Calculations on SrCa(O2)2 (space group C2) with r2SCAN yield a r2SCAN gap without SOC of 3.58 eV.

With r2SCAN, we obtain for La₃Pd₂Al₄ (space group C2/m) an unscreened intraband plasma energy of 2.51 eV, a minimum Drude plasma frequency over polarization directions of 1.92 eV, a lowest-energy plasmon of 12.50 eV, a quasi-static Q_LSPR (−ε1/ε2) at 633 nm of 0.13, a solar absorptivity of the opaque material of 42 % and a visible transmittance T_vis at a film thickness of 10 nm of 25 %.

With HSE06, we obtain for NaPH (space group P1) a computed Eg of 2.82 eV.

Calculations on V2CuGa (space group P4/mmm) with r2SCAN with spin–orbit coupling yield an orbital moment μL of V for spins parallel to the c axis of -0.017 μB and an orbital contribution to the V magnetic moment with spins oriented along the a axis of -0.019 μB.

Calculations on Ba₅Au (space group Cm) with r2SCAN yield a Fermi-level density of states g(EF) in the presence of SOC of 0.58 per eV per atom.

Calculations on LaGeSi (space group Immm) with r2SCAN yield a principal component of the electric field gradient at the lanthanum site of -4.23 ×10²¹ V/m², a quadrupole asymmetry parameter for lanthanum of 0.87, a size of the La NMR quadrupolar coupling CQ of 21.1 MHz, a La NQR frequency ν_NQR (highest line) of 4.15 MHz, a principal component of the electric field gradient at the germanium site of -9.09 ×10²¹ V/m² and a quadrupole asymmetry parameter for germanium of 0.55.

With r2SCAN+U+rVV10, we obtain for NiTeO₄ (space group P2/m) a maximum sphere-projected spin moment of 1.69 μB.

Calculations on K₃PbCe₃S₈ (space group R3̄m) with r2SCAN+rVV10 yield a net spin moment of 0.07 Bohr magnetons per atom.

With HSE06, we obtain for C₁₀H₆N₂O₆Re₂ (space group P2₁/m) a computed smallest direct gap of 2.84 eV, a computed Eg (with SOC) of 2.76 eV and a computed smallest direct gap including spin–orbit coupling (SOC) of 2.77 eV.

With r2SCAN, we obtain for LiV₃O₆(TeO₃)₂ (space group P1̄) an electron effective mass along [001] of 1.6 m_0 and an electron m* at 4° relative to the a axis of 5.9 m_0.

Calculations on La₂MgSn (space group P4/mmm) with r2SCAN yield an interband imaginary permittivity ε″ at 3 eV of 11 and an interband imaginary permittivity ε″ at 5 eV of 7.3.

With r2SCAN, we obtain for MgPd6As4 (space group P-6m2) a plasma energy of 3.34 eV, a Fermi velocity vF (rms) of 4.12 ×10⁵ m/s, a ρ0λ product of 20.2 ×10⁻¹⁶ Ω m², a lowest Drude plasma frequency of 2.82 eV, a maximum plasma frequency of 4.20 eV and a product of resistivity and electron mean free path along the most favourable axis of 14.2 ×10⁻¹⁶ Ω m².

Calculations on BaPtIn₄ (space group Cmcm) with r2SCAN yield a CIE 1976 lightness of 85, an a* of 0.00, a yellowness (b*) of 5 and a CIELAB chroma C* of 6.

Calculations on La4AuAl (space group P21/m) with r2SCAN yield a D(EF) of 1.02 per eV per atom.

Calculations on Bi2InGaO6 (space group P21/c) with r2SCAN yield a computed Eg of 3.32 eV.

Calculations on Li₄CrVO₆ (space group C2) with r2SCAN+U yield an average electron effective mass of 9.70 m_0.